* reaction CO* → C* + O* on Si-terminated C54-TiSi2(111) precovered with 13.2 Si per nm², 1.36 nm² cell: harmonic transition-state theory on rev-vdW-DF2 (remark: this method missed its lab check on clean surfaces' barriers; the surface itself rearranges; the search may have missed a lower arrangement of the layer) log10 of the forward rate coefficient in s⁻¹ at 200 °C 8.6, log10 of the forward rate coefficient in s⁻¹ at 300 °C 9.4, log10 of the forward rate coefficient in s⁻¹ at 400 °C 10.0, log10 of the reverse rate coefficient in s⁻¹ per surface site at 300 °C, for unit coverages of the reacting species -2.7, common logarithm of the reaction probability per molecule striking the surface from the gas at 300 °C -0.6
* gas-phase dissociation nOctSH⁺ → CH3CH2CH2CH2CH2CH2CH2CH2 + SH⁺, parent molecule: 1-octanethiol: ωB97M-V//ωB97X-D3(BJ) (remark: not checked against measurements) D(0 K) 4.88 eV
* bare (111) face of platinum, reaction MoO2Cl2 → MoO2Cl* + Cl* at a full inhibitor layer of aniline (bound by aniline → aniline*; 1.8 per nm²), 1.67 nm² cell, gas at 10 Pa: transition-state theory on optB88-vdW//r2SCAN+rVV10 (remark: not checked against measurements; an unconfirmed saddle; the product can fall back, so it assumes a further step that takes 1 s; with estimated vibrations) log10 of the site-normalized net reaction rate in s⁻¹ at 250 °C, with competing channels neglected 2.0, log10 of the site-normalized net reaction rate in s⁻¹ at 400 °C, with competing channels neglected -1.4, log10 of the site-normalized net reaction rate in s⁻¹ at 550 °C, with competing channels neglected -3.5
* HfF4(100), 1.52 nm² cell: HSE06-D3(BJ)//r2SCAN+rVV10 valence band maximum of the slab relative to vacuum -11.99 eV, vacuum-aligned CBM energy of the slab -4.38 eV